Simulation summary

* bare W(110), ordered monolayer of the amine C12H27N (R-NH2 → RNH2*, R = dodecyl): rev-vdW-DF2 (remark: not checked against measurements; a small difference, which magnifies errors) reaction energy per added molecule (on going from 3.54 to 4.04 per nm², negative if favourable) -1.5 eV, reaction energy per added molecule (on going from 4.04 to 4.72 per nm², negative if favourable) -1.9 eV
* bare molybdenum(110), inhibitor layer of pivalic acid (bound by tBuCOOH → C5H9O* + O* + ½ H2), A = 1.54 nm² per cell: optB88-vdW//r²SCAN+rVV10 (remark: r2SCAN+rVV10 missed its lab check on layers' densities and losses; the first product reacted further) reaction energy per added molecule (from 0 to 0.7 per nm²) -4.00 eV, reaction energy per added molecule (from 0.7 to 1.3 per nm²) -4.16 eV, reaction energy per added molecule (from 1.3 to 2 per nm²) -3.88 eV, reaction energy per added molecule (from 2 to 2.6 per nm²) -3.43 eV, reaction energy per added molecule (from 2.6 to 3.3 per nm²) -1.62 eV
* bare copper(111), inhibitor layer of 1-hexene (bound by BuCHCH2 → C6H11* + ½ H2), A = 1.48 nm² per cell: r²SCAN+rVV10 (remark: this method missed its lab check on layers' densities and losses; the full layer is unfavourable at 200 °C and 100 Pa) reaction energy per added molecule (from 2 to 2.7 per nm²) 0.04 eV, reaction energy per added molecule (from 2.7 to 3.4 per nm²) 0.44 eV
* pristine m-HfO$_2$($\bar{1}$11), ordered monolayer of the carboxylic acid C7H6O2 (R-COOH → RCOO* + H*, R = phenyl, H* on a surface anion): rev-vdW-DF2 (remark: not checked against measurements; a small difference, which magnifies errors) reaction energy per added molecule (on going from 2.29 to 4.58 per nm², negative if favourable) -2.0 eV
* methylated amorphous SiO$_2$ as a model for SiOCH, with 2.8 Si–CH$_3$ nm⁻² and 1.4 OH nm⁻², inhibitor layer of butylamine (bound by BuNH2 + OH* → C4H10N* + H2O), A = 1.45 nm² per cell: optB88-vdW//r²SCAN+rVV10 (remark: r2SCAN+rVV10 missed its lab check on layers' densities and losses; another form might fill its gaps; one patch of a glass that a learned potential made; the slab may have a lower form; this layer may not form) reaction energy per added molecule (from 0 to 0.7 per nm²) -0.10 eV, reaction energy per added molecule (from 0.7 to 1.4 per nm²) 1.11 eV
* amorphous Al2O3 with 7.2 OH per nm², inhibitor layer of butylphosphonic acid (bound by BuPO3H2 + OH* → PC4H10O3* + H2O), 1.11 nm² cell: rev-vdW-DF2//r²SCAN+rVV10 (remark: r2SCAN+rVV10 missed its lab check on layers' densities and losses; one patch of a glass that a learned potential made; the slab has a lower form) reaction energy per added molecule (from 0 to 0.9 per nm²) -1.55 eV, reaction energy per added molecule (from 0.9 to 1.8 per nm²) -1.32 eV, reaction energy per added molecule (from 1.8 to 2.7 per nm²) -1.09 eV, reaction energy per added molecule (from 2.7 to 3.6 per nm²) -0.59 eV, reaction energy per added molecule (from 3.6 to 4.5 per nm²) -0.81 eV, reaction energy per added molecule (from 4.5 to 5.4 per nm²) -0.94 eV